AgCuF6 (R-3, no. 148), Cd replacing Cu (Cd_Cu), 1-in-4 replacement | mTASK | total spin magnetic moment of the cell: 1 μ_B | largest local magnetic moment (spin contribution): 0.967 μ_B
TaRh (P4/mmm) | HSE06 (remark: doubtful: it includes the strain energy of another functional's geometry) | formation energy: -0.61 eV atom⁻¹